Within GGA-PBEsol, a (100) film of ZrRu2Si2 (roughly 8 angstroms thick, using the ordered phase's crystallographic axes, outermost ruthenium atoms replaced by nickel) is found to have a mean nearest-neighbour (NN) spacing of 2.367 angstrom, a thickness between the outermost atoms of 6.158 angstrom and a first-neighbor distance from a substitutional site to the film's host atoms of 2.232 angstrom.
Within r²SCAN, a (11-20)-oriented surface of MgHf2C (R-3m, rhombohedral) (8.1 Å thin film) is found to have a mean nearest-neighbour (NN) spacing of 2.418 angstrom, an extent of the slab's atomic coordinates along the surface normal of 6.445 angstrom and a shortest nearest-neighbor distance of 2.098 angstrom.
A (010)-oriented surface of SrTeO4 (P2/c, monoclinic) (18.1 Å thin film) was studied in HSE, where its mean nearest-neighbour (NN) spacing equals 1.982 angstrom, its extent of the slab's atomic coordinates along the surface normal equals 16.52 angstrom and its shortest nearest-neighbor distance equals 1.823 angstrom.
The (11-20) surface of ZnWN2 (P63/mmc) (5.8 Å film) was studied in HSE, where its mean nearest-neighbour (NN) spacing equals 1.900 angstrom, its extent of the slab's atomic coordinates along the surface normal equals 4.919 angstrom and its shortest nearest-neighbor distance equals 1.852 angstrom.
Within GGA-PBEsol, a (001) film of IrGeSe (roughly 14 angstroms thick, using the ordered phase's crystallographic axes, outermost selenium atoms replaced by tellurium) is found to have a mean nearest-neighbour (NN) spacing of 2.418 angstrom, a thickness between the outermost atoms of 13.40 angstrom and a first-neighbor distance from a substitutional site to the film's host atoms of 2.587 angstrom.
A (110) film of Sc3Ru2Co (thickness ≈ 9 Å, indexed as {110} in the underlying cubic cell, Rh substituted for the outermost Co) was studied in GGA-PBEsol, where its mean nearest-neighbour (NN) spacing equals 2.658 angstrom, its thickness between the outermost atoms equals 6.680 angstrom and its first-neighbor distance from a substitutional site to the film's host atoms equals 2.632 angstrom.
Within r²SCAN, a (11-20)-oriented surface of ordered Hf1.5Ti0.5BiP (P3m1, trigonal) (3.8 Å thin film) is found to have a mean nearest-neighbour (NN) spacing of 2.581 angstrom, an extent of the slab's atomic coordinates along the surface normal of 3.531 angstrom and a shortest nearest-neighbor distance of 2.402 angstrom.
The (001) surface of Ni2Cu (I41/amd) (5.2 Å film) was studied in r²SCAN, where its mean nearest-neighbour (NN) spacing equals 2.435 angstrom, its extent of the slab's atomic coordinates along the surface normal equals 3.495 angstrom and its shortest nearest-neighbor distance equals 2.415 angstrom.
The (101) surface of Sc5IrZn4 (P4/mmm) (12.8 Å film) was studied in r²SCAN, where its mean nearest-neighbour (NN) spacing equals 2.778 angstrom, its extent of the slab's atomic coordinates along the surface normal equals 12.38 angstrom and its shortest nearest-neighbor distance equals 2.564 angstrom.
Within r²SCAN, a (110)-oriented surface of Rh5Ni (P4/mmm, tetragonal) (3.8 Å thin film) is found to have a mean nearest-neighbour (NN) spacing of 2.504 angstrom, an extent of the slab's atomic coordinates along the surface normal of 1.770 angstrom and a shortest nearest-neighbor distance of 2.439 angstrom.
A (110) film of TiV5 (about 14 Å thick ({211} on the underlying cubic axes), with Nb for the outermost V) was studied in GGA-PBEsol, where its mean nearest-neighbour (NN) spacing equals 2.514 angstrom, its thickness between the outermost atoms equals 13.39 angstrom and its first-neighbor distance from a substitutional site to the film's host atoms equals 2.505 angstrom.
A (010)-oriented surface of Y2CuTe (Cmcm, orthorhombic) (11.2 Å thin film) was studied in r²SCAN, where its mean nearest-neighbour (NN) spacing equals 2.874 angstrom, its extent of the slab's atomic coordinates along the surface normal equals 8.982 angstrom and its shortest nearest-neighbor distance equals 2.628 angstrom.
A (10-11)-oriented surface of LaMn6Sn4Ge2 (P6/mmm, hexagonal) (12.2 Å thin film) was studied in GGA-PBEsol, where its mean nearest-neighbour (NN) spacing equals 2.620 angstrom, its extent of the slab's atomic coordinates along the surface normal equals 10.95 angstrom and its shortest nearest-neighbor distance equals 2.448 angstrom.
Within GGA-PBEsol, a (100)-oriented surface of RbMnSe2 (I-4m2, tetragonal) (5.9 Å thin film) is found to have a mean nearest-neighbour (NN) spacing of 2.589 angstrom, an extent of the slab's atomic coordinates along the surface normal of 4.627 angstrom and a shortest nearest-neighbor distance of 2.173 angstrom.
Within GGA-PBEsol, the (110) surface of pyrite PdN2 (Pa-3) (3.4 Å film) is found to have a mean nearest-neighbour (NN) spacing of 1.373 angstrom and a shortest nearest-neighbor distance of 1.123 angstrom.
A (101)-oriented surface of ordered Ta0.2Nb0.8Ru (P4/m, tetragonal) (11.2 Å thin film) was studied in r²SCAN, where its mean nearest-neighbour (NN) spacing equals 2.579 angstrom, its extent of the slab's atomic coordinates along the surface normal equals 10.46 angstrom and its shortest nearest-neighbor distance equals 2.463 angstrom.
Within GGA-PBEsol, a (10-10)-oriented surface of Au5Al (P-62m, hexagonal) (12.9 Å thin film) is found to have a mean nearest-neighbour (NN) spacing of 2.744 angstrom, an extent of the slab's atomic coordinates along the surface normal of 11.30 angstrom and a shortest nearest-neighbor distance of 2.656 angstrom.
Within GGA-PBEsol, a (010)-oriented surface of Mn3Fe2Co (Cmm2, orthorhombic) (5.9 Å thin film) (remark: doubtful) is found to have a mean nearest-neighbour (NN) spacing of 2.361 angstrom, an extent of the slab's atomic coordinates along the surface normal of 4.110 angstrom and a shortest nearest-neighbor distance of 2.313 angstrom.
A (100)-oriented surface of CuIn5 (I4/mcm, tetragonal) (10.4 Å thin film) was studied in r²SCAN, where its mean nearest-neighbour (NN) spacing equals 2.829 angstrom, its extent of the slab's atomic coordinates along the surface normal equals 9.332 angstrom and its shortest nearest-neighbor distance equals 2.755 angstrom.
Within HSE, a (100)-oriented surface of Cs5F4Cl (C2/m, monoclinic) (12.5 Å thin film) is found to have a mean nearest-neighbour (NN) spacing of 2.946 angstrom, an extent of the slab's atomic coordinates along the surface normal of 11.28 angstrom and a shortest nearest-neighbor distance of 2.794 angstrom.
A (11-20)-oriented surface of ordered Mg0.25Zn0.75Se0.75Te0.25 (P3m1, trigonal) (4.1 Å thin film) was studied in HSE, where its mean nearest-neighbour (NN) spacing equals 2.427 angstrom, its extent of the slab's atomic coordinates along the surface normal equals 2.785 angstrom and its shortest nearest-neighbor distance equals 2.386 angstrom.
The (110) surface of PtCu2Al (F-43m) (4.2 Å film) was studied in r²SCAN, where its mean nearest-neighbour (NN) spacing equals 2.520 angstrom, its extent of the slab's atomic coordinates along the surface normal equals 2.462 angstrom and its shortest nearest-neighbor distance equals 2.505 angstrom.
Within r²SCAN, a (110)-oriented surface of W6Mo (C2/m, monoclinic) (8.7 Å thin film) is found to have a mean nearest-neighbour (NN) spacing of 2.627 angstrom, an extent of the slab's atomic coordinates along the surface normal of 7.710 angstrom and a shortest nearest-neighbor distance of 2.531 angstrom.
A (010) film of CuGeSiP3 (roughly 8 angstroms thick, using the ordered phase's crystallographic axes, outermost phosphorus atoms replaced by arsenic) was studied in GGA-PBEsol, where its mean nearest-neighbour (NN) spacing equals 2.254 angstrom, its thickness between the outermost atoms equals 6.872 angstrom and its first-neighbor distance from a substitutional site to the film's host atoms equals 2.299 angstrom.
Within r²SCAN, the (010) surface of SrPtZn (Pnma) (8.9 Å film) is found to have a mean nearest-neighbour (NN) spacing of 2.734 angstrom, an extent of the slab's atomic coordinates along the surface normal of 6.771 angstrom and a shortest nearest-neighbor distance of 2.523 angstrom.
A sheet of HfBiTe (R-3m, rhombohedral) (1 ML) was studied in r2SCAN+D3(BJ), where its mean nearest-neighbour (NN) spacing equals 2.907 angstrom, its thickness between the outermost atoms equals 3.994 angstrom and its lattice parameter a equals 3.754 angstrom.
A (100)-oriented surface of AgCuAl (I4mm, tetragonal) (7.8 Å thin film) was studied in r²SCAN, where its mean nearest-neighbour (NN) spacing equals 2.546 angstrom, its extent of the slab's atomic coordinates along the surface normal equals 6.264 angstrom and its shortest nearest-neighbor distance equals 2.449 angstrom.
A sheet of ordered ZrS1.5Se0.5 (Pmn21, orthorhombic) (thickness of 2 layers) was studied in HSE06+D3, where its mean nearest-neighbour (NN) spacing equals 2.574 angstrom, its thickness between the outermost atoms equals 9.276 angstrom and its mean interlayer d-spacing equals 6.230 angstrom.
A (100)-oriented surface of CaCu2Zn2 (I4/mmm, tetragonal) (4.1 Å thin film) was studied in r²SCAN, where its mean nearest-neighbour (NN) spacing equals 2.500 angstrom, its extent of the slab's atomic coordinates along the surface normal equals 2.505 angstrom and its shortest nearest-neighbor distance equals 2.401 angstrom.
Within r²SCAN, a (110)-oriented surface of Pd5Zn4Al (P4/mmm, tetragonal) (6.6 Å thin film) is found to have a mean nearest-neighbour (NN) spacing of 2.575 angstrom, an extent of the slab's atomic coordinates along the surface normal of 4.481 angstrom and a shortest nearest-neighbor distance of 2.518 angstrom.
A sheet of NbSe2IBr (P-1, triclinic) (thickness of 2 layers) was studied in r2SCAN+D3(BJ), where its mean nearest-neighbour (NN) spacing equals 2.585 angstrom, its thickness between the outermost atoms equals 11.20 angstrom and its mean interlayer d-spacing equals 6.833 angstrom.
Within r²SCAN, a (010)-oriented surface of HfZr3Nb (P-1, triclinic) (7.0 Å thin film) is found to have a mean nearest-neighbour (NN) spacing of 2.819 angstrom, an extent of the slab's atomic coordinates along the surface normal of 6.396 angstrom and a shortest nearest-neighbor distance of 2.717 angstrom.